Relaxed structures from a DFT study of Ga on Si's site near the interface of amorphous SiO2 on amorphous InGaZnO4

They can include metastable forms and reference structures, such as a clean host or a free molecule. Learned potentials proposed many of the starting structures, and made any amorphous part.

A periodic cell (Ga41In40O300Si69Zn40, charge +1), relaxed in HSE06:
490
Lattice="11 11 0 -11 11 0 0 0 26.3236" pbc="T T T"
Si -1.651 10.05 0.074
O 7.672 10.073 0.148
Si 9.361 10.148 0.069
O -3.333 9.88 0.206
O -4.271 15.663 0.229
O 9.846 11.621 0.311
O -1.21 11.528 0.35
O 6.77 12.946 0.416
O 1.557 7.548 0.504
O -4.211 12.787 0.488
O 4.668 14.763 0.538
O 1.531 18.524 0.519
Zn -2.135 2.172 0.608
Zn -2.175 13.095 0.564
Zn 0.392 16.836 0.592
Zn 0.381 5.916 0.657
Ga 6.287 11.216 0.715
O 2.162 13.561 0.743
O 2.366 2.568 0.837
O -8.784 10.539 0.843
O 2.238 10.53 0.822
Ga -4.67 11.081 0.759
In -5.653 5.797 0.874
In 5.405 6.027 0.982
O -1.526 6.104 1.009
O -4.43 7.467 1.085
O 6.684 7.638 1.114
O -1.501 17.105 1.053
O -0.978 9.032 1.172
O -0.981 20.136 1.184
In -2.48 7.666 1.831
In -2.346 18.703 1.9
Ga 0.9 8.715 1.957
Zn 2.948 14.914 2.013
Ga 0.917 19.724 1.951
O -1.958 14.216 2.136
O -2.028 3.241 2.204
O 0.921 4.766 2.227
In 1.91 12.04 2.202
O 1.005 15.762 2.195
Zn 2.735 4.021 2.295
In -9.068 12.024 2.282
O -4.974 10.708 2.509
O 6.022 10.791 2.458
O 4.286 5.319 2.575
Zn 4.594 9.405 2.744
O 4.284 16.411 2.656
O 2.699 8.474 2.844
Zn -6.407 9.364 2.775
Ga -0.408 3.609 2.91
O -8.3 8.474 2.86
Ga -0.341 14.611 2.855
O -0.027 7.484 3.116
O -10.242 10.273 3.131
O 0.739 10.271 3.108
O -5.075 13.799 3.145
O -0.066 18.516 3.107
O 5.944 13.839 3.188
O 0.369 1.996 3.263
O 0.417 13.011 3.303
O -7.494 10.946 3.41
O 3.495 10.944 3.379
Zn -3.189 13.472 3.376
O 3.09 13.546 3.457
Zn 7.801 13.497 3.505
O -7.954 13.559 3.533
O -2.872 8.544 3.651
O 8.141 8.586 3.68
Zn 3.606 7.01 3.788
Ga -5.476 15.469 3.781
Ga 5.51 15.513 3.79
Zn 3.631 17.981 3.768
Zn -3.604 10.294 3.889
Zn 7.371 10.323 3.864
O -4.043 16.6 3.887
Zn 0.745 16.912 3.917
O -4.027 5.607 3.954
Zn 0.688 5.916 4.038
In 5.007 12.21 4.035
In -5.955 12.176 4.072
O 5.111 8.182 4.247
Ga -8.781 9.852 4.198
Ga 2.21 9.872 4.174
O -2.478 11.853 4.218
O -5.897 8.193 4.31
O 8.526 11.845 4.26
O -0.701 4.499 4.549
O -0.685 15.517 4.49
In -0.391 11.629 4.639
In -0.387 0.623 4.661
Zn 6.811 7.388 4.847
In -1.088 8.178 4.765
In -1.09 19.172 4.812
O 2.415 6.019 4.869
Zn -4.19 7.388 4.882
O 2.375 17.129 4.937
Ga 2.531 13.203 5.189
O -4.841 10.869 5.307
O 6.109 10.869 5.264
Ga -8.453 13.184 5.271
In -2.654 4.937 5.421
O -9.293 11.553 5.422
O 1.713 11.554 5.401
O -6.268 15.551 5.439
In -2.635 15.929 5.359
O 4.722 15.574 5.454
O 7.26 14.145 5.585
O -3.755 14.158 5.561
O -8.388 9.004 5.736
O 2.612 8.995 5.703
O -0.467 9.843 5.701
O -0.445 20.84 5.725
O -2.414 6.954 5.83
O -2.46 17.936 5.797
O -6.748 12.863 5.937
O 4.23 12.888 5.92
Zn -5.969 9.293 6.018
Zn 5.026 9.302 5.984
O 0.187 6.993 6.069
O 0.153 18.001 6.105
O -0.906 1.849 6.325
O 1.842 3.552 6.323
Ga 3.133 4.974 6.292
O -0.917 12.859 6.298
O 1.835 14.558 6.266
Zn -0.162 14.656 6.325
Ga 3.116 15.978 6.29
Zn -0.162 3.644 6.389
In -3.085 12.269 6.359
In 7.925 12.263 6.386
Ga 1.851 18.523 6.534
Ga 1.847 7.563 6.57
Ga -5.379 14.52 6.747
Ga 5.602 14.512 6.741
O -4.764 7.951 6.979
O 6.207 7.957 6.963
O -1.577 4.79 7.296
In -9.014 10.475 7.285
In 1.986 10.496 7.263
O -1.581 15.783 7.268
O 2.969 6.394 7.425
O -2.83 10.523 7.445
O 8.169 10.502 7.431
O 2.964 17.378 7.449
Ga -1.005 6.625 7.492
Ga -1.001 17.602 7.525
Zn -0.97 9.839 7.585
O -6.775 10.143 7.593
O 4.213 10.147 7.571
O -4.883 12.84 7.614
O 6.108 12.831 7.61
Zn -0.967 20.819 7.603
O -4.42 4.902 7.653
Ga -6.504 11.96 7.694
Ga 4.484 11.965 7.662
O -4.425 15.913 7.66
Ga -3.474 8.864 7.907
Ga 7.509 8.852 7.892
O -7.022 14.904 7.898
O 3.97 14.894 7.899
O -1.779 8.132 8.242
O 1.556 8.626 8.181
O -8.276 12.268 8.171
O 2.722 12.267 8.176
O -1.803 19.112 8.234
O 1.548 19.61 8.188
Zn -0.658 12.659 8.343
Zn -0.662 1.645 8.376
Zn -5.295 6.622 8.4
Zn 5.695 6.625 8.392
O 0.298 10.985 8.448
O -2.53 13.24 8.438
O 8.463 13.229 8.448
Ga 2.367 3.029 8.451
O -10.704 10.975 8.468
Ga 2.369 14.024 8.457
Ga -3.064 4.028 8.615
Ga -3.053 15.039 8.598
O 0.537 14.251 8.745
O 0.529 3.252 8.75
O 0.359 6.155 8.758
O 0.354 17.147 8.784
In 2.28 6.964 9.408
Ga -4.206 12.505 9.404
Ga 6.773 12.494 9.411
In 2.283 17.967 9.405
O -6.652 7.635 9.492
O 4.336 7.636 9.489
O -4.149 9.138 9.612
O 6.839 9.135 9.598
Ga -0.235 4.688 9.659
In 4.739 9.614 9.729
O -5.986 11.716 9.682
O 5.003 11.711 9.677
Ga -0.23 15.671 9.672
In -6.251 9.612 9.75
Zn -6.192 15.083 9.83
Zn 4.801 15.083 9.827
O -2.065 4.888 9.925
O -4.392 14.322 9.924
O 6.597 14.313 9.927
O -2.062 15.901 9.915
Zn 0.896 9.651 10.002
Zn 0.897 20.642 10.009
O -7.903 14.018 10.243
O 3.099 14.015 10.245
O -4.695 6.144 10.424
O -4.702 17.152 10.42
O 3.487 5.556 10.565
O 3.49 16.555 10.562
O -8.156 10.125 10.745
O 2.837 10.122 10.738
O -3.347 11.745 10.829
O 7.646 11.729 10.825
In -2.666 9.732 10.918
In 8.327 9.706 10.913
O -0.708 10.37 10.863
O 10.287 10.353 10.873
In -7.866 12.123 11.004
In 3.135 12.119 11
O 1.372 7.995 11.079
O 1.383 18.993 11.092
Ga -3.066 5.832 11.224
Ga -3.068 16.845 11.213
O 0.522 4.973 11.32
Ga -6.216 6.729 11.307
Ga 4.78 6.733 11.308
O 0.53 15.973 11.326
O -1.229 13.515 11.444
O -1.231 2.5 11.451
Zn 2.354 4.281 11.522
Zn 2.36 15.28 11.52
O -2.004 7.247 11.69
O -2.015 18.271 11.674
In 7.746 13.638 11.825
In -3.254 13.658 11.822
Ga -0.416 0.893 11.88
Ga -0.414 11.907 11.873
O 1.281 1.587 12
O -6.241 8.496 12.032
O 4.753 8.496 12.039
O 1.284 12.595 11.996
O -5.275 13.501 12.336
O 5.727 13.49 12.343
In 0.132 6.904 12.354
In 0.132 17.907 12.353
Zn -0.438 3.841 12.628
O -3.385 4.617 12.573
Zn -0.426 14.84 12.628
O -3.399 15.636 12.566
In -8.298 8.911 12.724
In 2.699 8.918 12.718
O -3.41 9.495 12.831
O 7.578 9.488 12.827
O 4.583 16.706 13.049
O 4.58 5.715 13.056
O -7.384 12.14 13.063
O 3.615 12.122 13.058
O 2.203 6.864 13.352
O -1.064 11.045 13.435
O 9.933 11.035 13.444
O 2.474 15.166 13.446
O 2.209 17.855 13.372
O 2.474 4.176 13.454
Zn -2.476 7.898 13.53
Ga -5.233 9.194 13.508
Ga 5.758 9.19 13.519
Si -5.869 12.538 13.524
Si 5.124 12.53 13.531
Zn -2.482 18.898 13.531
O -0.693 5.491 13.695
O -0.583 8.387 13.701
O -9.622 10.123 13.747
O 1.381 10.134 13.742
O -5.061 11.132 13.654
O 5.934 11.126 13.661
O -0.748 16.498 13.654
O -0.589 19.379 13.71
Zn -3.083 11.2 13.827
Zn 7.913 11.187 13.819
Si 3.13 5.634 13.874
In -5.032 15.227 13.881
In 5.967 15.213 13.877
Si 3.138 16.618 13.875
In 1.92 2.064 14.001
O -2.752 13.107 14.018
In 1.929 13.06 14.001
O 8.238 13.092 14.025
O -0.131 2.678 14.148
Si -0.146 9.875 14.15
O -0.119 13.687 14.151
Si -0.148 20.867 14.16
O -4.344 7.741 14.361
O 6.665 7.757 14.391
O -6.905 9.22 14.487
O 4.09 9.195 14.505
O -5.853 13.536 14.763
O 5.12 13.536 14.763
Si -1.517 2.545 14.986
Si -1.508 13.554 14.984
Si -1.221 5.453 15.22
Si -1.219 16.462 15.198
O -2.337 6.641 15.386
O -2.332 17.644 15.409
O -4.623 5.29 15.502
O 3.421 5.689 15.46
O -4.629 16.305 15.511
O 3.455 16.628 15.456
O -1.885 4.022 15.55
Si -3.985 6.721 15.584
O -1.871 15.031 15.552
Si -3.978 17.729 15.609
O -0.593 10.023 15.717
O -0.592 21.022 15.727
O -8.919 12.984 15.974
O 2.126 12.989 15.97
Si -6.928 9.671 16.058
Si 4.073 9.668 16.07
O 0.058 16.729 16.13
O -1.256 1.547 16.227
O 0.002 5.712 16.227
O -1.248 12.548 16.216
O -5.588 10.545 16.278
O 5.407 10.559 16.258
O -3.074 10.776 16.417
O 7.925 10.765 16.429
O -8.222 10.509 16.498
O 2.772 10.499 16.503
Si -1.467 11.009 16.646
Si 9.531 11.006 16.654
O -6.619 14.73 16.945
Si 3.609 5.123 16.968
O -4.341 7.401 16.997
O 6.672 7.401 17.031
O -6.788 8.412 17.041
O 4.416 14.713 17.038
Si 3.62 16.091 16.977
O 4.233 8.438 17.092
Si -8.519 11.983 17.136
Si 2.494 11.981 17.137
Si -4.458 11.167 17.22
Si 6.535 11.167 17.212
O -4.68 12.762 17.353
O 6.331 12.761 17.368
O 2.124 4.949 17.604
O 2.122 15.928 17.584
Si 0.626 16.529 17.614
Si 0.603 5.469 17.689
Si -5.734 7.473 17.819
Si -6.028 13.543 17.839
O 4.489 6.084 17.937
Si 5.282 7.481 17.855
Si 4.987 13.508 17.914
O 4.478 17.081 17.931
O -7.2 12.439 17.979
O 3.812 12.401 18
O -1.072 10.768 18.182
O 9.923 10.764 18.19
O -9.701 11.876 18.235
O 1.294 11.895 18.216
O 0.653 18.009 18.278
O 0.573 6.898 18.442
O -0.313 4.449 18.55
O -0.361 15.565 18.462
O -4.452 10.509 18.698
O 6.498 10.508 18.686
Si -0.06 11.707 19.04
Si -0.042 0.65 19.072
O -5.255 8.046 19.256
O 5.751 8.058 19.305
O -0.881 13.082 19.258
O -5.625 14.215 19.261
O -0.837 2.018 19.399
O 5.398 14.087 19.378
O 2.684 19.16 19.584
O 2.615 8.037 19.669
Si -0.616 14.594 19.722
Si 1.282 18.36 19.708
Si -0.562 3.527 19.845
Si -5.041 9.547 19.847
Si 1.168 7.333 19.856
Si 5.892 9.59 19.856
O -6.533 9.969 20.337
O 4.366 9.952 20.287
O 3.164 4.133 20.397
O -10.698 10.928 20.461
O 0.282 11.035 20.46
O 3.164 14.824 20.517
Si -6.249 14.916 20.547
O 1.57 16.979 20.471
O 0.189 8.401 20.56
O -1.828 15.159 20.646
O 0.287 19.296 20.571
O 0.676 14.524 20.672
Si 4.76 14.808 20.654
O 0.744 3.502 20.797
O -1.79 4.09 20.763
O 5.335 5.406 20.827
O 1.351 6.052 20.836
O 5.209 16.357 20.828
Si 3.362 8.836 20.866
Si -7.576 8.856 20.851
Si 1.841 15.524 21.08
Si 1.855 4.569 21.195
O -4.123 9.566 21.166
O 6.763 9.777 21.191
Si 0.641 9.749 21.346
Si 0.698 20.66 21.354
O -6.887 7.681 21.739
O -8.721 9.612 21.703
O 2.22 9.615 21.7
O 4.11 7.695 21.766
O -5.992 13.979 21.819
Si 5.136 6.476 22.008
O 5.149 14.009 21.994
Si -5.979 6.389 22.052
Si -2.171 14.937 22.208
Si -2.071 3.968 22.346
O 6.589 7.044 22.327
O -3.399 13.915 22.311
O -4.487 6.869 22.404
O -4.89 11.709 22.444
Si -4.189 10.274 22.639
O 7.697 13.99 22.647
O -0.129 9.833 22.742
Si 6.846 10.343 22.716
Si -4.838 13.289 22.708
O 1.904 15.739 22.673
O 2.157 4.564 22.815
O -2.064 8.021 22.812
O -0.061 20.744 22.758
O 6.2 11.815 22.858
O -1.977 18.947 22.894
O 8.435 10.524 23.009
Si 6.229 13.406 23.007
O -0.868 14.428 23.018
O -2.545 16.337 22.969
O -0.708 3.502 23.081
O -2.402 5.408 23.071
O -2.642 10.572 23.061
Si -3.116 6.877 23.205
Si -3.095 17.84 23.205
O 4.557 5.642 23.329
O 4.348 16.582 23.317
Si -1.534 9.455 23.391
Si -1.478 20.41 23.405
O -4.887 9.364 23.76
O 6.168 9.35 23.769
Si 3.121 5.221 23.894
Si 2.886 16.114 23.878
O -5.199 13.601 24.22
O 5.813 13.848 24.511
Si -0.307 3.608 24.643
Si -0.525 14.517 24.598
O 2.489 6.441 24.709
O 2.306 17.415 24.674
O -3.408 6.96 24.806
O 2.916 14.782 24.811
O -3.454 17.884 24.802
O 0.959 2.607 24.869
O 0.659 13.463 24.907
O 3.29 3.824 25.026
O -1.292 9.369 24.976
O -1.281 20.409 24.998
O -8.192 9.136 25.092
O 2.821 9.185 25.057
O 2.931 12.021 25.078
O -0.027 5.108 25.192
O -7.927 11.973 25.157
O -0.229 16.008 25.198
O -1.983 14.246 25.337
O -1.698 3.276 25.422
Si 2.195 13.452 25.446
Si 2.359 2.361 25.581
In -2.299 5.326 25.637
In -4.842 8.456 25.564
In 6.255 8.556 25.591
Si 2.769 7.701 25.725
Si 2.714 18.611 25.689
Si 3.188 10.59 25.848
In -2.415 16.291 25.777
Si -7.78 10.492 25.913
Ga -4.971 14.14 25.858
O -6.714 15.103 26.038
O -6.735 7.282 26.137
Si 5.974 14.233 26.069
O 4.312 7.449 26.238
O 4.813 10.433 26.216
O -4.125 4.589 26.252
O -6.18 10.274 26.307

A periodic cell (Ga41In40O300Si69Zn40, net moment 1 μB), relaxed in HSE06:
490
Lattice="11 11 0 -11 11 0 0 0 26.3236" pbc="T T T"
O -6.194 10.283 0.002
Si -1.63 10.023 0.065
Si 9.347 10.13 0.077
O -3.314 9.87 0.205
O 7.658 10.041 0.152
O -4.188 15.699 0.228
O -1.156 11.494 0.328
O 9.818 11.598 0.371
O 6.743 12.925 0.414
O 1.571 7.505 0.517
O -4.131 12.754 0.534
Zn -2.11 13.067 0.525
O 4.657 14.757 0.548
O 1.559 18.511 0.518
Zn -2.142 2.17 0.59
Zn 0.418 5.848 0.601
O -6.583 14.878 0.571
Zn 0.418 16.838 0.593
Ga 6.283 11.189 0.715
O 2.161 13.524 0.728
O 2.136 2.507 0.763
O -8.812 10.453 0.839
O 2.193 10.478 0.819
Ga -4.661 11.062 0.755
In -5.628 5.791 0.895
In 5.41 5.976 1.011
O -1.49 6.068 0.989
O -1.472 17.108 1.05
O -4.386 7.446 1.095
O 6.644 7.641 1.158
O -0.955 9.01 1.162
O -0.983 20.105 1.172
In -2.425 7.629 1.837
Ga 0.933 8.708 1.934
In -2.369 18.687 1.883
Ga 0.948 19.739 1.922
Zn 2.98 14.888 1.985
Zn 2.85 3.939 2.093
O -1.903 14.208 2.094
O -1.969 3.235 2.187
O 1.002 4.758 2.216
In -9.098 12.008 2.22
In 1.914 12.014 2.194
O 1.046 15.752 2.186
O -4.969 10.709 2.509
O 6.04 10.792 2.47
O 4.321 5.417 2.696
Zn 4.619 9.392 2.743
O 4.306 16.409 2.667
Zn -6.412 9.374 2.756
Ga -0.305 14.609 2.845
Ga -0.343 3.611 2.89
O -8.278 8.474 2.861
O 2.726 8.468 2.852
O -0.007 7.482 3.11
O -10.246 10.273 3.125
O 0.75 10.26 3.11
O -0.015 18.518 3.1
O -5.042 13.838 3.152
O 5.978 13.84 3.192
O 0.425 2.014 3.322
O 0.446 13.009 3.308
Zn -3.17 13.451 3.277
O 3.51 10.938 3.37
O -7.497 10.954 3.382
O 3.117 13.536 3.441
Zn 7.838 13.501 3.475
O -7.9 13.556 3.466
O -2.846 8.545 3.637
O 8.165 8.578 3.682
Zn 3.65 7.01 3.803
Ga -5.451 15.499 3.82
Ga 5.533 15.51 3.796
Zn 3.654 17.987 3.768
O -4.003 5.607 3.936
Zn -3.59 10.292 3.873
Zn 7.4 10.32 3.857
O -4.002 16.615 3.919
Zn 0.787 16.914 3.895
Zn 0.767 5.909 3.963
In -5.961 12.198 4.035
In 5.024 12.21 4.024
Ga -8.773 9.865 4.185
Ga 2.227 9.861 4.167
O -2.472 11.87 4.187
O 8.546 11.854 4.245
O -5.874 8.206 4.303
O 5.141 8.217 4.286
O -0.665 4.521 4.524
O -0.654 15.518 4.48
In -0.387 11.63 4.629
In -0.375 0.626 4.664
In -1.065 8.165 4.763
In -1.051 19.168 4.789
Zn -4.171 7.394 4.858
Zn 6.842 7.398 4.871
O 2.402 17.131 4.941
O 2.409 6.12 4.953
Ga -8.457 13.199 5.195
Ga 2.537 13.198 5.169
O -4.826 10.899 5.289
O 6.159 10.902 5.274
In -2.613 4.946 5.394
O -9.281 11.559 5.413
O 1.713 11.556 5.397
In -2.597 15.922 5.351
O -6.258 15.574 5.469
O 4.742 15.573 5.458
O -3.759 14.184 5.6
O 7.28 14.167 5.598
O -8.385 9.013 5.726
O 2.602 9.011 5.716
O -0.505 9.855 5.692
O -0.453 20.844 5.725
O -2.421 6.961 5.824
O -2.412 17.935 5.816
O -6.762 12.867 5.909
O 4.231 12.875 5.907
Zn -5.947 9.312 5.999
Zn 5.066 9.325 5.989
O 0.175 7.021 6.104
O 0.179 18.011 6.106
O -0.907 1.862 6.32
O 1.85 3.556 6.278
Ga 3.136 4.973 6.311
In -3.101 12.273 6.329
O -0.925 12.866 6.285
O 1.848 14.554 6.255
Zn -0.145 14.654 6.321
Ga 3.131 15.973 6.291
Zn -0.147 3.655 6.36
In 7.917 12.26 6.366
Ga 1.873 7.532 6.54
Ga 1.877 18.526 6.529
Ga 5.629 14.527 6.746
Ga -5.36 14.538 6.76
O -4.768 7.961 6.981
O 6.234 7.961 6.972
O -1.568 4.799 7.295
In -9.012 10.484 7.269
In 1.988 10.49 7.256
O -1.568 15.781 7.273
O 2.976 6.382 7.462
Ga -1.001 6.638 7.511
O -2.845 10.543 7.453
O 8.173 10.522 7.459
O 2.98 17.375 7.453
Ga -1.003 17.616 7.502
Zn -0.981 9.85 7.575
O -6.763 10.154 7.575
O 4.237 10.154 7.566
Ga 4.487 11.975 7.648
O -4.891 12.847 7.613
O 6.111 12.843 7.607
Zn -0.963 20.826 7.602
O -4.424 4.914 7.68
Ga -6.511 11.975 7.658
O -4.432 15.926 7.703
Ga -3.479 8.876 7.902
Ga 7.526 8.861 7.904
O -7.025 14.892 7.905
O 3.975 14.887 7.897
O 1.577 8.627 8.191
O -8.272 12.262 8.183
O 2.727 12.259 8.18
O -1.789 19.123 8.249
O 1.573 19.62 8.191
O -1.788 8.146 8.251
Zn -0.664 12.66 8.323
Zn -0.659 1.653 8.354
Zn -5.296 6.635 8.402
Zn 5.703 6.638 8.408
O 0.296 10.988 8.435
O -2.532 13.24 8.438
Ga 2.374 3.02 8.463
O -10.697 10.983 8.461
O 8.467 13.235 8.45
Ga 2.374 14.018 8.454
Ga -3.052 4.035 8.61
Ga -3.046 15.039 8.601
O 0.54 3.259 8.742
O 0.542 14.252 8.735
O 0.351 6.171 8.787
O 0.354 17.159 8.779
In 2.286 6.972 9.414
Ga -4.202 12.495 9.395
Ga 6.787 12.495 9.404
In 2.284 17.967 9.404
O -6.653 7.641 9.502
O 4.347 7.644 9.505
O -4.157 9.135 9.61
O 6.842 9.132 9.607
Ga -0.228 4.687 9.662
In -6.256 9.621 9.724
In 4.743 9.623 9.717
O -5.984 11.716 9.682
O 5.013 11.717 9.676
Ga -0.224 15.678 9.658
Zn -6.184 15.086 9.828
Zn 4.808 15.085 9.82
O -2.06 4.886 9.933
O -4.388 14.312 9.932
O 6.604 14.313 9.931
O -2.056 15.894 9.924
Zn 0.904 9.643 9.983
Zn 0.91 20.642 9.999
O 3.102 14.016 10.246
O -7.897 14.019 10.253
O -4.695 6.149 10.433
O -4.697 17.153 10.441
O 3.495 5.56 10.573
O 3.495 16.556 10.566
O -8.152 10.122 10.749
O 2.847 10.122 10.742
O -3.343 11.734 10.826
O 7.652 11.73 10.829
In -2.662 9.714 10.906
In 8.334 9.708 10.91
O 10.296 10.348 10.867
O -0.701 10.354 10.856
In -7.85 12.12 11.004
In 3.146 12.119 10.999
O 1.38 7.997 11.094
O 1.387 18.991 11.096
Ga -3.065 5.835 11.225
Ga -3.062 16.838 11.221
O 0.531 4.968 11.325
Ga -6.217 6.732 11.313
Ga 4.784 6.736 11.321
O 0.532 15.968 11.32
O -1.227 13.502 11.445
O -1.227 2.497 11.45
Zn 2.366 4.285 11.528
Zn 2.364 15.282 11.521
O -2.005 7.254 11.685
O -2.01 18.264 11.68
In 7.747 13.649 11.816
In -3.255 13.653 11.81
Ga -0.41 0.889 11.871
Ga -0.41 11.894 11.862
O 1.288 1.58 11.999
O 1.287 12.583 11.995
O -6.247 8.487 12.055
O 4.75 8.49 12.062
O -5.27 13.495 12.348
In 0.134 6.901 12.354
O 5.732 13.492 12.353
In 0.133 17.902 12.351
Zn -0.429 3.833 12.625
O -3.39 4.623 12.575
Zn -0.427 14.832 12.62
O -3.392 15.627 12.572
In -8.299 8.908 12.73
In 2.699 8.915 12.726
O -3.417 9.486 12.818
O 7.576 9.486 12.822
O 4.581 5.709 13.069
O -7.38 12.133 13.068
O 3.62 12.127 13.062
O 4.579 16.703 13.062
O 2.203 6.857 13.369
O -1.061 11.036 13.427
O 9.937 11.033 13.435
O 2.205 17.852 13.382
O 2.473 4.171 13.46
Zn -2.479 7.899 13.531
Ga -5.237 9.191 13.521
Ga 5.758 9.191 13.532
Si -5.867 12.534 13.536
Si 5.128 12.533 13.541
O 2.47 15.164 13.451
Zn -2.483 18.899 13.532
O -0.725 5.487 13.672
O -0.586 8.38 13.705
O -5.06 11.127 13.663
O 5.936 11.127 13.672
O -0.746 16.489 13.653
O -0.589 19.375 13.708
O -9.622 10.118 13.758
O 1.38 10.126 13.758
Zn -3.081 11.196 13.785
Zn 7.916 11.193 13.786
Si 3.132 5.627 13.888
In -5.027 15.221 13.887
In 5.969 15.218 13.885
Si 3.134 16.614 13.886
In 1.924 2.059 14
O -2.754 13.095 14.012
In 1.925 13.056 13.997
O 8.242 13.091 14.017
O -0.122 13.681 14.15
O -0.127 2.676 14.152
Si -0.151 9.868 14.155
Si -0.152 20.863 14.159
O -4.331 7.757 14.39
O 6.674 7.765 14.406
O -6.904 9.217 14.508
O 4.092 9.204 14.521
O -5.857 13.535 14.773
O 5.126 13.539 14.774
Si -1.516 2.539 14.983
Si -1.513 13.543 14.979
Si -1.223 5.446 15.207
Si -1.223 16.448 15.195
O -2.332 6.635 15.404
O -2.328 17.636 15.414
O -1.886 4.016 15.547
O -4.627 5.3 15.51
O 3.425 5.67 15.475
O -1.884 15.02 15.543
O -4.628 16.306 15.513
O 3.445 16.625 15.471
Si -3.978 6.725 15.606
Si -3.974 17.728 15.619
O -0.617 10.017 15.716
O -0.616 21.012 15.721
O -8.898 12.987 15.971
O 2.132 12.988 15.965
Si -6.925 9.68 16.075
Si 4.073 9.674 16.086
O 0.056 16.695 16.131
O -1.263 1.536 16.22
O 0.032 5.697 16.172
O -1.257 12.54 16.214
O -5.598 10.574 16.285
O 5.398 10.576 16.28
O -8.23 10.506 16.511
O 2.765 10.497 16.519
O -3.086 10.773 16.46
O 7.912 10.762 16.469
Si -1.479 11.004 16.656
Si 9.52 10.998 16.66
Si 3.606 5.12 16.99
O -4.329 7.395 17.027
O 6.676 7.394 17.043
O -6.614 14.73 16.993
Si 3.615 16.102 16.998
O -6.766 8.434 17.072
O 4.242 8.441 17.102
Si -8.516 11.987 17.14
Si 2.488 11.984 17.14
O 4.412 14.724 17.062
Si -4.472 11.18 17.244
Si 6.524 11.171 17.245
O -4.682 12.777 17.385
O 6.324 12.767 17.4
O 2.116 4.956 17.617
O 2.117 15.944 17.609
Si 0.608 16.517 17.623
Si 0.597 5.494 17.656
Si -5.722 7.484 17.849
O 4.485 6.09 17.95
Si 5.285 7.481 17.869
Si -6.033 13.541 17.89
Si 4.975 13.512 17.937
O 4.478 17.095 17.945
O -7.201 12.428 17.995
O 3.801 12.405 18.009
O -1.065 10.763 18.186
O 9.936 10.754 18.19
O -9.708 11.896 18.227
O 1.282 11.917 18.212
O 0.607 18.002 18.272
O 0.57 6.954 18.352
O -0.359 4.501 18.506
O -0.374 15.551 18.474
O -4.499 10.524 18.722
O 6.474 10.513 18.72
Si -0.064 11.712 19.044
Si -0.054 0.681 19.058
O -0.878 2.045 19.319
O -5.248 8.06 19.292
O 5.757 8.054 19.317
O -0.899 13.077 19.27
O -5.644 14.176 19.329
O 5.369 14.079 19.409
O 2.607 8.053 19.645
O 2.636 19.123 19.593
Si -0.638 14.587 19.741
Si 1.205 18.376 19.709
Si -0.61 3.553 19.786
Si 1.152 7.356 19.786
Si -5.086 9.572 19.88
Si 5.882 9.579 19.887
O 4.358 9.927 20.326
O -6.599 9.952 20.338
O 3.137 4.092 20.416
O 0.173 8.413 20.51
O -10.707 10.997 20.467
O 0.293 11.044 20.461
O 3.133 14.943 20.458
O 1.42 17.013 20.531
O 0.213 19.367 20.51
Si -6.281 14.881 20.613
O 0.694 3.507 20.727
O -1.851 4.094 20.698
O 1.309 6.038 20.704
O 0.662 14.519 20.684
Si 4.718 14.825 20.665
O -1.859 15.143 20.659
O 5.305 5.372 20.88
Si -7.629 8.83 20.857
Si 3.345 8.805 20.88
O 5.245 16.346 20.857
Si 1.796 15.559 21.087
Si 1.801 4.574 21.15
O -4.195 9.671 21.212
O 6.754 9.761 21.223
Si 0.628 9.739 21.331
Si 0.648 20.698 21.335
O -6.929 7.656 21.739
O -8.778 9.588 21.702
O 2.199 9.589 21.706
O 4.057 7.649 21.778
O -6.028 13.955 21.897
O 5.01 13.997 22.017
Si -5.985 6.39 22.065
Si 5.045 6.408 22.088
Si -2.191 14.959 22.232
Si -2.144 3.961 22.28
O -4.513 6.918 22.416
O 6.488 6.998 22.443
O -3.438 13.966 22.391
O 7.581 14.025 22.551
O -0.152 9.821 22.72
Si -4.213 10.317 22.716
Si 6.802 10.356 22.741
O -4.905 11.766 22.677
O 1.916 15.73 22.681
O -0.125 20.769 22.729
O 2.006 4.63 22.753
O -2.083 8.019 22.795
O 6.132 11.822 22.839
Si -4.874 13.363 22.857
O -2.066 19.001 22.87
O -0.807 3.442 23.016
O -2.436 5.405 23.006
O 8.385 10.576 23.047
Si 6.148 13.415 22.988
O -0.865 14.448 23.004
O -2.523 16.38 22.975
O -2.648 10.573 23.092
Si -3.128 6.87 23.195
Si -3.135 17.858 23.232
O 4.36 16.568 23.327
O 4.426 5.556 23.352
Si -1.546 9.442 23.387
Si -1.53 20.444 23.403
O -4.888 9.351 23.8
O 6.132 9.376 23.808
Si 2.99 5.069 23.94
Si 2.904 16.084 23.888
O -5.219 13.79 24.347
O 5.793 13.852 24.51
Si -0.392 3.492 24.582
Si -0.493 14.509 24.58
O 2.415 6.375 24.722
O 2.336 17.379 24.699
O 0.804 2.43 24.803
O -3.397 6.927 24.801
O 2.939 14.735 24.797
O -3.417 17.912 24.841
O 3.062 3.748 24.933
O 0.682 13.436 24.864
O -1.287 9.33 24.968
O -1.289 20.428 24.989
O -8.166 9.111 25.076
O 2.826 9.126 25.064
O 2.932 11.964 25.086
O -0.084 4.984 25.174
O -7.978 11.951 25.159
O -0.185 15.992 25.194
O -1.816 3.211 25.34
O -1.937 14.229 25.322
Si 2.206 13.408 25.431
Si 2.274 2.386 25.478
In -2.294 5.285 25.629
In -4.82 8.431 25.587
In 6.22 8.512 25.606
Si 2.764 7.621 25.704
Si 2.742 18.596 25.691
In -2.369 16.279 25.763
Si -7.801 10.487 25.901
Si 3.17 10.529 25.859
Ga -4.997 14.142 26.052
Si 5.96 14.22 26.073
O -6.707 7.271 26.151
O 4.317 7.36 26.197
O -4.129 4.57 26.27
O 4.786 10.383 26.271
